Task: estimate the DFT-PBEsol result for a (110)-oriented surface of manganese bismuth oxide (MnBiO4) (space group No. 141) (7.7 Å thick layer).
Answer: maximum spin magnetic moment on a single atom 2.058 μ_B

Task: estimate the vdW-DF2 result for a (110)-oriented surface of barium platinum antimonide (BaPt2Sb2) (space group No. 12) (9.5 Å thick layer) (remark: doubtful: it includes the strain energy of another functional's geometry).
Answer: γ_surf 0.35 J m⁻²

Q: What does HISS give for the Y-Ru-Ni compound Y5Ru4Ni (space group No. 123)?
A: The calculated E_g is 0.00 eV.

Task: estimate the DFT-PBEsol result for a (010)-oriented surface of calcium tin selenide (CaSn4Se6) (space group No. 35) (8.8 Å thick layer).
Answer: average nearest-neighbour interatomic distance 2.732 Å, slab thickness d between the centres of the outermost atoms 6.396 Å and shortest interatomic distance d_min 2.680 Å

Q: What does DFT (r2SCAN) give for a neutral missing Ba atom (VBa) (site 3 of 3) in Ba3MgTaNbO9 (space group No. 156) (cell size N_atoms = 30)?
A: The calculated max. energy gap near E_F is 2.975 eV and the calculated occupied-unoccupied gap is 0.000 eV.

Q: What does DFT (LDA) give for the Ti-Cu-Ga compound Ti3Cu2Ga (space group No. 123)?
A: The density of states N(E) averaged over approximately E_F ± 0.2 eV is 1.008 states/eV per atom.

Task: estimate the DFT-PBEsol result for the neutral H interstitial (H_i) in Sc-Ir compound Sc5Ir3 (space group No. 193) (32-site supercell, μ_Ir at the Ir-rich limit).
Answer: ΔE_f -0.93 eV

Task: estimate the DFT (r2SCAN) result for SnGe2Si13 (space group No. 8).
Answer: calculated max. energy gap near E_F 0.320 eV and calculated occupied-unoccupied gap 0.320 eV

Q: What does DFT (r2SCAN) give for substitutional Ag on the Pd site (AgPd) (next to 12 Cu) in Pd-Cu compound Pd3Cu7 (space group No. 2) (1/9 substitution)?
A: The lattice constant a is 3.744 Å, the b-axis lattice constant is 5.199 Å, the lattice constant c is 6.935 Å, the average bond length at the dopant site (12 nearest neighbors) is 2.631 Å and the lattice volume change on a per-atom basis is 0.520 %.

Q: What does DFT (r2SCAN) give for hafnium niobium molybdenum nitride (Hf4NbMoN6) (space group No. 38)?
A: The average volume per atom is 11.2 Å3/atom.

Q: What does DFT-PBEsol give for substitutional Ge on the N site (GeN) (site 2 of 2) in anti-bixbyite Mg3N2 (1/16 substitution)?
A: The total spin moment per cell is 1 μ_B and the maximum spin magnetic moment on a single atom is 0.234 μ_B.

Task: estimate the hybrid DFT (HSE06) result for the (10-11) surface of Mn3Ge (space group P63/mmc) (15.0 Å film).
Answer: calculated E_g 0.00 eV
Measurements on bulk Mn3Ge (phase not stated) find a band gap of 0 eV (a metal, no gap).

Task: estimate the hybrid DFT (HSE06) result for a (001)-oriented surface of lead fluoride (PbF3) (space group No. 225) (13.5 Å thick layer).
Answer: average nearest-neighbour interatomic distance 2.098 Å, slab thickness d between the centres of the outermost atoms 12.88 Å and shortest interatomic distance d_min 1.988 Å

Task: estimate the DFT-PBEsol result for substitutional In on the Lu site (InLu) in LiLuC2O6 (space group No. 148) (1/4 substitution).
Answer: ΔE_sub 5.09 eV

Q: What does MACE-MPA-0 (machine-learned potential) give for scandium tungsten nitride (ScWN3) (space group No. 11)?
A: The VRH shear modulus G is 46.51 GPa, the Hill-averaged Young's modulus is 121.2 GPa, the Poisson's ratio from the Hill-averaged bulk and shear moduli is 0.303, the isotropic aggregate V_P is 5.028 km/s, the polycrystalline shear wave velocity is 2.673 km/s and the elastic-constant Debye temperature T_D is 370.6 K.

Task: estimate the DFT-PBEsol result for calcium indium oxide (Ca3InO) (space group No. 194).
Answer: frequency of the lowest Γ-point optical mode (negative values denote imaginary frequencies) 65.88 cm^-1

Q: What does HSE12s give for substitutional Zn on the Mn site (ZnMn) (site 1 of 2) in ruthenium manganese sulfide (RuMn3S6) (space group No. 148) (1/9 substitution) (remark: not the ground state; doubtful: a reported test of magnetic order or of stability may not show what is said of it)?
A: The total spin moment per cell is 28 μ_B.

Q: What does OFR2 give for a freestanding sheet of molybdenum telluride (MoTe2) (space group No. 187) (2-layer-thick film) (remark: doubtful)?
A: The electron effective mass is 0.55 m_0.

Q: What does MS1 give for a neutral missing In atom (VIn) (site 2 of 8) in In8P5Sb3 (space group No. 8) (cell size N_atoms = 32)?
A: The calculated occupied-unoccupied gap is 0.000 eV.

Task: estimate the r2SCAN+rVV10 result for a (10-10)-oriented surface of Co-Ga-Al compound CoGa2Al6 (space group No. 189) (11.8 Å thick layer).
Answer: γ_surf 1.14 J m⁻²

Q: What does r2SCAN+SOC give for AgAu5Zn3Ga6 (space group C2/m) (far pair)?
A: The density of states N(E) averaged over approximately E_F ± 0.4 eV is 0.341 states/eV per atom.

Task: estimate the DFT (r2SCAN) result for substitutional P on the N site (PN) (6-fold site) in Mg3BN3 (space group No. 123) (1/24 substitution).
Answer: lattice constant a 3.122 Å, lattice constant c 7.942 Å, average bond length at the dopant site (6 nearest neighbors) 2.370 Å and lattice volume change on a per-atom basis 3.712 %

Task: estimate the MACE-MPA-0 (machine-learned potential) result for the Ti-Cu-Ag-Al compound Ti3CuAg2Al9 (space group No. 146).
Answer: highest phonon frequency at q = 0 for the cell used in the calculation 338.7 cm^-1 and ΔH_mix relative to TiCuAl3 (P3m1) and TiAgAl3 (P3m1) 3.083 meV atom⁻¹

Task: estimate the DFT (r2SCAN) result for the Mg-Zr-Zn compound MgZrZn2 (space group No. 123).
Answer: heat of formation -0.22 eV per atom